DFT results

crystal, symmetry, system, method, density of states N(E) averaged over approximately E_F ± 0.4 eV [states/eV per atom]
As3 Ga2 In4 Sb3, Amm2, pressure: 1.5 GPa, PBEsol, 0.309